- α-AlF3 (R-3c), vanadium (V, which isn't a vacancy) on Al's site: HSE (remark: this method missed its lab check on levels) emission width at 300 K (electron capture at charge +1) 0.93 eV
- rhombohedral barium metatitanate, Sc replacing Ba (ScBa): DD-RSH-CAM (remark: this method missed its lab check on levels) emission width at 300 K (hole capture at charge 0) 0.73 eV
- Ga3AlP4 (P-43m), Na on Al's site, an ordered alloy: DD-RSH-CAM emission width at 300 K (electron capture at charge -1) 0.31 eV
- rhombohedral LaAlO3 (R-3c), Ta on Al's site: DD-RSH-CAM emission width at 300 K (hole capture at charge +1) 0.73 eV